DFT results

[RPBE on r2SCAN geometries] W2C [P-31m, trigonal], Cu-on-C substitution, most stable of the symmetry-inequivalent sites (remark: not checked against measurements): E_sol(Cu), μ_Cu = E_bulk(Cu), μC = E(diamond) = 3.65 eV
[DD-PBE0 on HSE06 geometries] hexagonal La2O3, C-on-La substitution, charge +3, spin 1, about C1 symmetry, nucleus: La with 7 O at 2.29 to 2.71 Å, 6.38 Å from the atom with the most spin (remark: a lower, rearranged state exists; not fully relaxed): spin density integrated over the atom's Voronoi cell = 0.016 electrons
[harmonic transition-state theory on r2SCAN+rVV10//rev-vdW-DF2] step in which adsorbed NbBr5 and adsorbed SiH3 react to give adsorbed NbBr4 and adsorbed SiH3Br on Si-terminated NbSi2(10-12) (remark: the same calculation in rev-vdW-DF2 missed its lab check on barriers; the surface itself rearranges; the barrier may be too low, as DFT didn't follow the whole path): log10 of the forward rate constant in site⁻¹ s⁻¹ at 200 °C and unit coverages = 5.4, log10 of the forward rate constant in site⁻¹ s⁻¹ at 300 °C and unit coverages = 6.7, log10 of the forward rate constant in site⁻¹ s⁻¹ at 400 °C and unit coverages = 7.6, common logarithm of the rate constant of the back reaction in s⁻¹ per site, at 300 °C and unit coverages = 4.0
[transition-state theory on optB88-vdW//r2SCAN+rVV10] OH-terminated amorphous SiO2 (4.1 OH nm⁻²), benzaldehyde adsorbed, lateral cell area: 1.45 nm² (remark: not checked against measurements; one patch of a glass that a learned potential made; the slab has a lower form): kB T² d ln k_des/dT for molecular desorption at 250 °C = 1.41 eV, log10 of the rate constant for non-dissociative desorption in s⁻¹ at 150 °C = 1.6, log10 of the rate constant for non-dissociative desorption in s⁻¹ at 250 °C = 4.9, log10 of the rate constant for non-dissociative desorption in s⁻¹ at 350 °C = 7.1, log10 of the rate constant for non-dissociative desorption in s⁻¹ at 450 °C = 8.6